1. monoclinic BaF₆Zr (space group P2₁/c): r2SCAN+rVV10 net magnetic moment 0.00 μB per atom